Cu2 In1 Li1 S4 [I-4]; r2SCAN+rVV10; optical transmission window width above the lowest-energy plasmon 0.00 eV; photon-energy span of the hyperbolic band 0.00 eV; chroma 13; perceptual lightness L* 33; a* 6; CIELAB yellow-blue coordinate b* -12
La3 N7 Th4 [R3]; r²SCAN; optical transmission window width above the lowest-energy plasmon 0.33 eV; photon-energy span of the hyperbolic band 0.00 eV; chroma 30; perceptual lightness L* 35; a* 22; CIELAB yellow-blue coordinate b* -20